Calculated properties

HSE06 predicts that CdPbBi2 (space group I-42d) has a density of states within about 0.2 eV of the Fermi level of 0.105 states/eV per atom.